First-principles data

SrZrGe2Si2 [Imm2, #44] / PET-OMAD-S (machine-learned potential) / ΔEf: -0.4 eV atom⁻¹
NiCuBC [Amm2, #38] / PET-OMat-S (machine-learned potential) / ΔEf: 0.3 eV atom⁻¹
ZnSiN2 [R-3m] / PET-OMat-S (machine-learned potential) / ΔEf: -0.4 eV atom⁻¹
BaGa5 [P6/mmm] / MACE-MPA-0 (machine-learned potential) / ΔEf: -0.3 eV atom⁻¹
eta-AuSn4 [Ccce, #68] / PET-OMat-S (machine-learned potential) / ΔEf: -0.1 eV atom⁻¹ [measured: AuSn4 (η, PtSn4 type, Aea2): formation enthalpy = -39.5 kJ/mol]
Pb5S2Se2Te [I-4m2, #119] / SCAN (remark: doubtful: it includes the strain energy of another functional's geometry) / ΔEf: -0.3 eV atom⁻¹
TaSiGe2 [P3m1] / PET-OMAD-S (machine-learned potential) / ΔEf: 0.6 eV atom⁻¹
AuAgCu2In2 [P-6m2, #187] / SCAN (remark: doubtful: it includes the strain energy of another functional's geometry) / ΔEf: 0.0 eV atom⁻¹
Mg2HgZn2O5 [R3m, #160] / MACE-MPA-0 (machine-learned potential) / ΔEf: -1.8 eV atom⁻¹
SnSiO4 [P21, #4] / MACE-MPA-0 (machine-learned potential) / ΔEf: -2.2 eV atom⁻¹
Hf3Nb3Al2C4 [P3m1, #156] / DFT-r2SCAN / ΔEf: -0.8 eV atom⁻¹
AgCaLaTeO6 [F-43m, #216] / DFT-PBEsol / ΔEf: -1.8 eV atom⁻¹